Simulation summary

DFT-r2SCAN run on low-density a-InGaZnO₄ (ρ = 5.24 g/cm³), O atom (bonded to 2 In and 2 Zn; 2.96 Å from the defect) at interstitial H (charge -1; as H on metal; nearest metals Zn at 1.6 Å, Zn at 1.7 Å, Ga at 2.7 Å, Zn at 3.1 Å and In at 3.1 Å) (remark: such values missed their lab check; a learned potential made the glass; usually not the lowest form at this charge) finished: quadrupole coupling C_Q of ¹⁷O = -3.39 MHz, field-gradient asymmetry η = 0.72